According to r²SCAN+rVV10 with HSE06 band edges, a selenium interstitial in Cd₂HgSe₃ (Cc, monoclinic) has a (2+/+) charge transition level above the VBM of 0.21 eV, a (2+/+) charge transition level below the CBM of 0.73 eV, a (+/0) charge transition level above the VBM of 0.40 eV and a (+/0) charge transition level below the CBM of 0.54 eV.
According to DD-RSH-CAM, Zr on Al's site in YAG (Y3Al5O12) (Ia-3d) (site 16a at 0 0 0) (remark: further charges may be stable) has a (+/0) charge transition level above the VBM of 7.19 eV, a (+/0) charge transition level below the CBM of 0.95 eV, a (0/−) charge transition level above the VBM of 7.35 eV and a (0/−) charge transition level below the CBM of 0.80 eV.
According to HSE06, Si on Be's site in Ag2BeSiSe4 (I-4) has a (2+/0) charge transition level above the VBM of 1.33 eV and a (2+/0) charge transition level below the CBM of 1.11 eV.
At the r²SCAN with HSE06 band edges level, substitutional erbium on the barium site in Ba₂F₆Zn (I4/mmm, tetragonal) (remark: 4f levels left out) shows a (+/−) charge transition level above the VBM of 5.38 eV and a (+/−) charge transition level below the CBM of 1.96 eV.
At the r²SCAN with HSE06 band edges level, an oxygen vacancy in high-temperature hexagonal barium monoaluminate (2c site (1/3, 2/3, 0.25)) (remark: further charges may be stable; The perfect crystal gains by a distortion that a defect or a carrier set off in another calculation, so it is probably unstable at 0 K, and these numbers are for the undistorted form) shows a (2+/+) charge transition level above the VBM of 2.71 eV, a (2+/+) charge transition level below the CBM of 2.90 eV, a (+/0) charge transition level above the VBM of 3.24 eV and a (+/0) charge transition level below the CBM of 2.37 eV.
At the r²SCAN with HSE06 band edges level, a selenium vacancy in Bi₂O₂Se (bismuth oxyselenide) (I4/mmm, tetragonal) (remark: further charges may be stable) shows a (2+/+) charge transition level above the VBM of 1.09 eV, a (2+/+) charge transition level below the CBM of 0.00 eV, a (+/0) charge transition level above the VBM of 1.09 eV and a (+/0) charge transition level below the CBM of 0.00 eV.
At the r²SCAN+rVV10 with HSE06 band edges level, substitutional copper on the magnesium site in Mg₃Sb₂ (magnesium antimonide) (P3̄m1, trigonal) (crystallographic site 2d, x/a = 1/3, y/b = 2/3, z/c = 0.37) shows a (0/−) charge transition level above the VBM of 0.01 eV and a (0/−) charge transition level below the CBM of 0.62 eV.
According to r²SCAN with HSE06 band edges, a zirconium interstitial in ZrO₂ (zirconium dioxide) (Pca2₁, orthorhombic) (remark: further charges may be stable) has a (4+/3+) charge transition level above the VBM of 3.29 eV, a (4+/3+) charge transition level below the CBM of 2.20 eV, a (3+/+) charge transition level above the VBM of 3.52 eV, a (3+/+) charge transition level below the CBM of 1.97 eV, a (+/0) charge transition level above the VBM of 3.89 eV and a (+/0) charge transition level below the CBM of 1.61 eV.
At the r²SCAN with HSE06 band edges level, interstitial hydrogen in B₄CaS₇ (Pmn2₁, orthorhombic) shows a (+/−) charge transition level above the VBM of 1.81 eV and a (+/−) charge transition level below the CBM of 1.97 eV.
According to HSE06, substitutional oxygen on the selenium site neighboring substitutional niobium on the tungsten site in 2H-tungsten diselenide (P6₃/mmc, hexagonal) has a (0/−) charge transition level above the VBM of 0.14 eV and a (0/−) charge transition level below the CBM of 1.31 eV.
According to HSE06, Sn on Ga's site next to W on In's site in InGaZnO4 (P2/m) (an ordered alloy) (remark: Sn_Ga–W_In(+4) can rearrange into a lower defect; Sn_Ga–W_In(+4) may not be converged; Sn_Ga–W_In(+3) can rearrange into a lower defect) has a (4+/3+) charge transition level above the VBM of 1.83 eV and a (4+/3+) charge transition level below the CBM of 1.15 eV.
At the r²SCAN with HSE06 band edges level, substitutional lithium on the strontium site in F₇SrTa (P2₁/m, monoclinic) (remark: further charges may be stable) shows a (0/−) charge transition level above the VBM of 2.69 eV and a (0/−) charge transition level below the CBM of 5.16 eV.